Computed values

monoclinic GeSiN2O in P21 | r²SCAN+D3(BJ)-ATM | formation energy from the elements -1.27 eV atom⁻¹
trigonal Ta6CN2 in P312 | PET-MAD-S 1.6 (machine-learned potential) | formation energy from the elements -0.95 eV atom⁻¹
Pt4SSe4Te3 in Pm | r²SCAN (remark: doubtful: it includes the strain energy of another functional's geometry) | formation energy from the elements -0.10 eV atom⁻¹
monoclinic Pt2LiAg3H4 in C2 | DFT-LDA | formation energy from the elements -0.15 eV atom⁻¹
rhombohedral Pd4Se7S in R3 | GGA-PBE | formation energy from the elements -0.24 eV atom⁻¹
rhombohedral LaAsI6 in R3 | DFT-LDA | formation energy from the elements -1.24 eV atom⁻¹
tetragonal KLaZrSnO6 in I4/mmm | SevenNet-0 (machine-learned potential) | formation energy from the elements -2.68 eV atom⁻¹
monoclinic Ta3NbC2 in P2/m | GGA-PBEsol | formation energy from the elements -0.63 eV atom⁻¹
hexagonal NbS2 in P63/mmc | PET-MAD-S 1.6 (machine-learned potential) (remark: doubtful: it includes the strain energy of another functional's geometry) | formation energy from the elements -1.21 eV atom⁻¹; vs experiment: NbS2 (phase not stated): formation enthalpy -1.23 eV/atom (298.15 K)
orthorhombic SiGe in Pmma | DFT-LDA | formation energy from the elements 0.01 eV atom⁻¹
rhombohedral InSc2AlO6 in R3 | r²SCAN (remark: doubtful: it includes the strain energy of another functional's geometry) | formation energy from the elements -3.14 eV atom⁻¹
hexagonal GaTe in P63/mmc | r²SCAN+D3(BJ) (remark: doubtful: it includes the strain energy of another functional's geometry) | formation energy from the elements -0.42 eV atom⁻¹; vs experiment: GaTe (C2/m): formation enthalpy -78.8 kJ/mol, or -0.40835 eV/atom (298 K, calorimetry)
tetragonal Cu4Zn in I4/m | PET-OMat-S (machine-learned potential) | formation energy from the elements -0.05 eV atom⁻¹
In2SeS in Pm | PBE+D3 (remark: doubtful: it includes the strain energy of another functional's geometry) | formation energy from the elements -0.58 eV atom⁻¹
hexagonal CoCu in P-6m2 | PET-OMat-S (machine-learned potential) | formation energy from the elements 0.15 eV atom⁻¹
SnGeSe2 in Pmc21, sheet, 1 layer | MACE-MPA-0 (machine-learned potential) (remark: doubtful: it includes the strain energy of another functional's geometry) | formation energy from the elements -0.29 eV atom⁻¹
VSnSe4 in C2/m | r²SCAN+rVV10 (remark: doubtful: it includes the strain energy of another functional's geometry) | formation energy from the elements -0.56 eV atom⁻¹
tetragonal YSc2AlN4 in I-4m2 | RPBE (remark: doubtful: it includes the strain energy of another functional's geometry) | formation energy from the elements -1.52 eV atom⁻¹
orthorhombic Ga2Al3As5 in Imm2 | SevenNet-l3i5 (machine-learned potential) | formation energy from the elements -0.44 eV atom⁻¹
tetragonal Hf2Au in I4/mmm | SevenNet-l3i5 (machine-learned potential) | formation energy from the elements -0.45 eV atom⁻¹
orthorhombic Ga3P2As in Imm2 | MACE-MPA-0+D3(BJ) (machine-learned potential) | formation energy from the elements -0.39 eV atom⁻¹
WMoO4 in Cmmm | GGA-PBEsol | formation energy from the elements -1.98 eV atom⁻¹
rhombohedral CdHgSeTe in R3m | GGA-PBEsol | formation energy from the elements -0.33 eV atom⁻¹
SnPbSi2Ge4 in Cm | PET-OMAD-S (machine-learned potential) | formation energy from the elements 0.12 eV atom⁻¹
Y2Sc2AlN5 in Cm | GGA-PBEsol | formation energy from the elements -1.69 eV atom⁻¹
CaC2-II in C2/c | revTPSS (remark: doubtful: it includes the strain energy of another functional's geometry) | formation energy from the elements -0.19 eV atom⁻¹; vs experiment: CaC2 (C11, I4/mmm): formation enthalpy -59.8 kJ/mol (298 K)
Sr2ZrRuO6 in I4/m | GGA-PBEsol | formation energy from the elements -2.67 eV atom⁻¹
IrRu3Se8 in R-3 | MACE-MPA-0 (machine-learned potential) | formation energy from the elements -0.42 eV atom⁻¹
hexagonal SrAg4Au in P-6m2 | GGA-PBEsol | formation energy from the elements -0.27 eV atom⁻¹
rhombohedral GeSb2Te4 in R3m | PET-OMAD-S (machine-learned potential) (remark: doubtful: it includes the strain energy of another functional's geometry) | formation energy from the elements -0.11 eV atom⁻¹; vs experiment: GeSb2Te4 (phase not stated): formation enthalpy -92 kJ/mol
monoclinic HfTaSe2Te2 in Pm | DFT-LDA (remark: doubtful: it includes the strain energy of another functional's geometry) | formation energy from the elements -0.80 eV atom⁻¹
cubic NaBaPbReO6 in F-43m | WC | formation energy from the elements -1.90 eV atom⁻¹